{"formula": "tetragonal Al₂MnCu(110) surface", "sg": "P4/mmm", "case": "8.0 Å thin film", "xc": "optB88-vdW", "DOS within ~0.2 eV of EF [states/eV per atom]": 0.590, "spin polarization near the Fermi level [%]": -12.91, "maximum site-projected spin moment [μ_B]": 3.022}
{"formula": "monoclinic Nb₄V₂C₃N₃(100) surface", "sg": "C2/m", "case": "9.1 Å thin film", "xc": "GGA-PBEsol", "DOS within ~0.2 eV of EF [states/eV per atom]": 0.448}
{"formula": "orthorhombic TaW₃(010) surface", "sg": "Cmmm", "case": "6.8 Å thin film", "xc": "vdW-DF-C09", "DOS within ~0.2 eV of EF [states/eV per atom]": 0.846}
{"formula": "orthorhombic TaW(100) surface", "sg": "Cmmm", "case": "8.0 Å thin film", "xc": "GGA-PBE", "DOS within ~0.2 eV of EF [states/eV per atom]": 0.993}
{"formula": "Al2Cu", "sg": "P2/m", "case": "(001) surface, 19.6 Å film", "xc": "r2SCAN+rVV10", "DOS within ~0.2 eV of EF [states/eV per atom]": 0.318}
{"formula": "PdNiGe", "sg": "P4/nmm", "case": "(100) surface, 3.6 Å film", "xc": "GGA-PBE", "DOS within ~0.2 eV of EF [states/eV per atom]": 0.529}
{"formula": "Mn₂Fe₃", "case": "(001) thin film, around 13 Å thick, {310} surface in the parent cubic setting", "xc": "GGA-PBEsol", "DOS within ~0.2 eV of EF [states/eV per atom]": 1.143, "spin polarization near the Fermi level [%]": 34.34, "maximum site-projected spin moment [μ_B]": 3.281}
{"formula": "orthorhombic PtNiSi₂(010) surface", "sg": "Pmc2₁", "case": "5.7 Å thin film", "xc": "GGA-PBE", "DOS within ~0.2 eV of EF [states/eV per atom]": 0.587}
{"formula": "indium", "case": "(0001) thin film, approx. thickness 14 Å, Al instead of the outermost In", "xc": "GGA-PBE", "DOS within ~0.2 eV of EF [states/eV per atom]": 0.550}
{"formula": "tetragonal RhNiAs(100) surface", "sg": "P4/nmm", "case": "8.9 Å thin film", "xc": "GGA-PBE", "DOS within ~0.2 eV of EF [states/eV per atom]": 0.531}
{"formula": "tetragonal LaGeSi", "sg": "I-4m2", "xc": "GGA-PBE", "DOS within ~0.2 eV of EF [states/eV per atom]": 0.439, "GH [GPa]": 25.00, "Hill-averaged Young's modulus [GPa]": 66.85, "C11 [GPa]": 95.87, "C12 [GPa]": 51.25, "C13 [GPa]": 55.13}
{"formula": "GaSb", "case": "(100) film, about 11 Å thick, with As for the outermost Sb", "xc": "LDA", "DOS within ~0.2 eV of EF [states/eV per atom]": 0.437}
{"formula": "WMo", "sg": "C2/m", "case": "(100) surface, 13.3 Å film", "xc": "r²SCAN", "DOS within ~0.2 eV of EF [states/eV per atom]": 0.607}
{"formula": "tetragonal TaSiAs(100) surface", "sg": "P4/nmm", "case": "3.5 Å thin film", "xc": "GGA-PBE", "DOS within ~0.2 eV of EF [states/eV per atom]": 0.488}
{"formula": "L11 NiCu(11-20) surface", "case": "7.4 Å thin film", "xc": "LDA (VWN)", "DOS within ~0.2 eV of EF [states/eV per atom]": 1.057, "spin polarization near the Fermi level [%]": -53.24, "maximum site-projected spin moment [μ_B]": 0.474}
{"formula": "cubic cobalt(111) surface", "sg": "Fm-3m", "case": "4.1 Å thin film", "xc": "r²SCAN", "DOS within ~0.2 eV of EF [states/eV per atom]": 0.578, "spin polarization near the Fermi level [%]": -54.09, "maximum site-projected spin moment [μ_B]": 2.008}